Computed values

Compound  Space group  System  Theory  Remark  Result
Nb2Cu3Ti  P63/mmc  -  vdW-DF2  -  density of states within about 0.4 eV of the Fermi level 0.836 states/eV per atom
tetragonal BiPd2Y  P4/mmm, #123  P4/mmm order with 67% unlike pairs  DFT (LDA)  doubtful  density of states within about 0.4 eV of the Fermi level 0.512 states/eV per atom
Zr7TiSi8  Cm  -  DFT-PBEsol  -  density of states within about 0.4 eV of the Fermi level 0.321 states/eV per atom
orthorhombic Ti12CO3N2  Cmm2, #35  at 10 GPa  DFT-r2SCAN  -  density of states within about 0.4 eV of the Fermi level 0.486 states/eV per atom
monoclinic TaVMg2N4  P2/m, #10  -  BEEF-vdW  -  density of states within about 0.4 eV of the Fermi level 0.376 states/eV per atom; largest spin moment on one atom 1.124 μB
orthorhombic Pb4Mn  Fmmm, #69  +2% biaxial strain in the (001) plane, other dimensions held  DFT-r2SCAN  not the ground state; doubtful: the average over energy may be far from the value at the Fermi level itself, and can even change the other way  density of states within about 0.4 eV of the Fermi level 0.601 states/eV per atom
hexagonal SnGa5Sr5  P-6m2, #187  -  WC  -  density of states within about 0.4 eV of the Fermi level 0.382 states/eV per atom
cubic AlZnIr2  Pm-3m, #221  -  DFT-PBEsol  doubtful  density of states within about 0.4 eV of the Fermi level 0.266 states/eV per atom
tetragonal Zn2Rh4TiGe  I4mm, #107  -  DFT-HSE06  -  density of states within about 0.4 eV of the Fermi level 0.212 states/eV per atom
orthorhombic Sn2Fe5Si  Cmmm, #65  -  DFT-r2SCAN  not the ground state; doubtful: it relaxed to a cell whose proportions differ from the given one's by over 8%  density of states within about 0.4 eV of the Fermi level 0.684 states/eV per atom; spin polarisation near the Fermi level -32.34 %; largest spin moment on one atom 2.903 μB
orthorhombic NbTaS5  Immm, #71  -  DFT-PBEsol  -  density of states within about 0.4 eV of the Fermi level 0.522 states/eV per atom
trigonal V2Sn2PtS10  P-3m1, #164  -  rev-vdW-DF2  doubtful: the average over energy may be far from the value at the Fermi level itself, and can even change the other way  density of states within about 0.4 eV of the Fermi level 0.379 states/eV per atom
CrAs2  Pnnm  spins 90° spiral  DFT-PBEsol  -  density of states within about 0.4 eV of the Fermi level 0.502 states/eV per atom; largest spin moment on one atom 1.835 μB; energy relative to the parallel start 40.28 meV per Cr atom
Sb2As2Te3  Pm  at 6 GPa  OFR2  doubtful  density of states within about 0.4 eV of the Fermi level 0.212 states/eV per atom
monoclinic W4TaNbCN5  Pm, #6  -  r2SCAN-L  -  density of states within about 0.4 eV of the Fermi level 0.376 states/eV per atom
rhombohedral AlGa6AsSb6  R3m, #160  -  rSCAN  -  density of states within about 0.4 eV of the Fermi level 0.047 states/eV per atom